| compound | space group | system | functional | result |
|---|---|---|---|---|
| Pd₂Tl₃ | P3̄m1 | -1.6% biaxial strain in the (10-10) plane | DFT-HSE06 | lowest zone-center optical phonon frequency (negative if imaginary) 53.88 cm^-1 |
| Ag3Tl2BiO6 | C2/m | +1.6% biaxial strain in the (100) plane, other dimensions held | DFT-HSE06 | lowest zone-center optical phonon frequency (negative if imaginary) 29.53 cm^-1 |
| KRhSe₂ | P3̄m1 | - | PET-OMat-S (machine-learned potential) | lowest zone-center optical phonon frequency (negative if imaginary) 90.87 cm^-1 |
| Cd₃SSeTe | P3m1 | - | DFT-PBEsol | lowest zone-center optical phonon frequency (negative if imaginary) 48.00 cm^-1 |
| TiRuPdGa | I-4m2 | - | DFT-PBEsol | lowest zone-center optical phonon frequency (negative if imaginary) 141.0 cm^-1; e-ph resistivity at 300 K (I ∥ ab) 141.0 micro-ohm cm; phonon-limited resistivity along the c axis at 300 K 7.726 micro-ohm cm; λ 0.276; mean free path of electrons at 300 K 8.232 nm |
| AgCu₂AuSn₂ | I4mm | - | DFT-PBEsol | lowest zone-center optical phonon frequency (negative if imaginary) 47.95 cm^-1 |
| InGaAsSb | Pmm2 | - | SG4 | lowest zone-center optical phonon frequency (negative if imaginary) 28.07 cm^-1 |
| CoPtSi₄ | P4/mmm | - | BEEF-vdW | lowest zone-center optical phonon frequency (negative if imaginary) 123.0 cm^-1 |
| Rb₅AuO₂Te | P4/mmm | - | DFT-HSE06 | lowest zone-center optical phonon frequency (negative if imaginary) 44.11 cm^-1 |
| LaBiIn2O6 | Imm2 | - | DFT-PBEsol | lowest zone-center optical phonon frequency (negative if imaginary) -88.30 cm^-1; ε∞ (isotropic average) 5.736; orientationally averaged refractive index in the long-wavelength limit 2.395 |
| TiAgB | Cmcm | - | DFT-HSE06 | lowest zone-center optical phonon frequency (negative if imaginary) 140.0 cm^-1 |
| VPd | Pmma | - | DFT-HSE06 | lowest zone-center optical phonon frequency (negative if imaginary) -224.2 cm^-1 |
| In₃Al₂AsSb₄ | R3m | +2% biaxial strain in the (10-10) plane | DFT-PBEsol | lowest zone-center optical phonon frequency (negative if imaginary) 27.67 cm^-1 |
| Pb3CdSe4 | C2/m | -2.25% biaxial strain in the (010) plane | DFT-PBEsol | lowest zone-center optical phonon frequency (negative if imaginary) 47.84 cm^-1 |
| Pt2Ni4Al3Ge3 | I4/mmm | - | DFT-r2SCAN | lowest zone-center optical phonon frequency (negative if imaginary) -63.94 cm^-1 |
| Zr2S3Se | Pm | - | vdW-DF3-opt1 | lowest zone-center optical phonon frequency (negative if imaginary) 69.36 cm^-1 |
| NaZnCl3 | R-3 | - | DFT-r2SCAN | lowest zone-center optical phonon frequency (negative if imaginary) 73.07 cm^-1 |
| KAsF₆ | R3̄ | +1.5% uniaxial strain along [0001] | DFT-PBEsol | lowest zone-center optical phonon frequency (negative if imaginary) 24.55 cm^-1; ε∞ (isotropic average) 1.987; orientationally averaged refractive index in the long-wavelength limit 1.410; Δn (ne − no) 0.013 |
| LiNCO | R-3 | - | DFT-PBEsol | lowest zone-center optical phonon frequency (negative if imaginary) 87.81 cm^-1; ε∞ (isotropic average) 2.487; orientationally averaged refractive index in the long-wavelength limit 1.577; Δn (ne − no) 0.335 |
| CaBi₂ZrO₆ | R3 | - | DFT-PBEsol | lowest zone-center optical phonon frequency (negative if imaginary) 76.93 cm^-1; ε∞ (isotropic average) 5.724; orientationally averaged refractive index in the long-wavelength limit 2.392; Δn (ne − no) -0.079 |
| La₂CoSn | R3m | - | PET-OMat-S (machine-learned potential) | lowest zone-center optical phonon frequency (negative if imaginary) 81.90 cm^-1 |
| Ga2Al2P3As | P3m1 | on the lattice of Ga2Al2P3Sb | DFT-HSE06 | lowest zone-center optical phonon frequency (negative if imaginary) 61.65 cm^-1 |
| MgCdSi₂P₄ | I4̄ | -1.2% biaxial strain in the (001) plane | PET-MAD-S 1.6 (machine-learned potential) | lowest zone-center optical phonon frequency (negative if imaginary) 91.37 cm^-1 |
| Hf₃Sn | P6₃/mmc | - | DFT-HSE06 | lowest zone-center optical phonon frequency (negative if imaginary) 50.28 cm^-1 |